DFT results

According to r2SCAN meta-GGA, ScCoPtAl in F-43m has a position of the reflectivity dip of 580 nm and a dip reflectance of 46 %.
At the r²SCAN+rVV10 level, Rb4GeTcS6 in P1, #1 shows a calculated energy gap of 1.14 eV.
According to r²SCAN+U, Ag2CuCoO4 in P2/m has a mean Ag Bader volume of 16.9 Å3, a mean Cu Bader volume of 7.7 Å3, a mean Co Bader volume of 7.2 Å3 and a mean O Bader volume of 10.4 Å3.
According to r2SCAN meta-GGA, the Pd-Al compound Pd8Al21 in I41/a, #88 has an elastic tensor component C16 of 3.5 GPa.
According to r2SCAN meta-GGA, the Zn-Ga-Al compound ZnGa8Al5 in I-4, #82 has a bare plasma frequency ωpl of 5.33 eV, a root mean square (RMS) electron velocity on the Fermi surface of 7.42 ×10⁵ m/s, a ρ·λ of 13.8 ×10⁻¹⁶ Ω m², a minimum plasma energy ħω_p of 5.23 eV, a highest plasma frequency ωp in any direction of 5.52 eV and a resistivity scaling figure of merit ρλ for the best axis of 13.1 ×10⁻¹⁶ Ω m².
According to r2SCAN meta-GGA, the La-Pt-In compound La2Pt4In3 in Cmce, #64 has a DOS at EF with SOC of 0.48 per eV per atom.
At the r2SCAN meta-GGA level, Ti4C2ON in P2/m, #10 shows a lightness in the CIE L*a*b* color space of 64, a color coordinate a* of 11, a b* of 4 and a metric chroma C*ab of 12.
According to r²SCAN+U shifted to the HSE06 gap, cerium titanium oxide (CeTi2O5) in P-1, #2 has a n∞ of 2.36, an optical dielectric constant of 5.58, a refractive index at 589 nm of 2.14, a long-wavelength refractive-index anisotropy of 0.510, a birefringence at 589 nm of 0.655 and a direct absorption edge (α = 1 μm⁻¹) of 0.89 eV.
According to r2SCAN meta-GGA, CePtCl6 in C2/m has a r2SCAN band gap before spin-orbit correction of 0.78 eV.
According to r2SCAN meta-GGA, Sc2(SeO4)3 in P21/c, #14 has an effective mass of holes in the b direction of 8.4 m_e, a m* of holes at 20° from the normal to (100) of 9.7 m_e and a hole effective mass along [10−1] of 45 m_e.
According to r2SCAN meta-GGA, the Zr-In-Ga compound Zr4InGa in P4/mcc, #124 has a Vzz(Zr) of 7.89 ×10²¹ V/m², a Zr quadrupolar asymmetry parameter ηQ of 0.29, a magnitude of the Zr quadrupole coupling constant of 33.6 MHz, a position of the highest-frequency peak in the zirconium NQR spectrum of 9.91 MHz, a Vzz(In) of 10.6 ×10²¹ V/m² and an In quadrupolar asymmetry parameter ηQ of 0.00.
At the r2SCAN meta-GGA level, calcium ruthenium nitride (Ca6RuN5) in Cmcm, #63 shows a shear elastic modulus of 24.6 GPa, a Young's modulus (Y) of 67.0 GPa, a Poisson ratio (ν) of 0.36, a ρ of 3.26 g/cm3, a B of 81.9 GPa and a universal anisotropy index A^U of 3.9.